Q: What does r2SCAN on HSE06 geometries give for an arsenic–fluorine defect pair (As_Si–F_C) in 4H-SiC (polytype: 4H, defect charge: +1, total spin: 1/2, Si site: hexagonal, C site: quasi-cubic, approx. defect point group: C1)?
A: The net spin on all the As atoms is 0.06 electrons, the net spin on all the C atoms is 0.23 electrons, the net spin on all the F atoms is 0.07 electrons and the net spin on all the Si atoms is 0.63 electrons.

Task: estimate the DD-PBE0 on HSE06 geometries result for As on N's site next to Fe on Ga's site in wurtzite GaN (space group P63mc) (charge -1, spin 2, about C1 symmetry).
Answer: net spin on all the As atoms 0.06 electrons, net spin on all the Fe atoms 3.48 electrons, net spin on all the Ga atoms 0.12 electrons and net spin on all the N atoms 0.34 electrons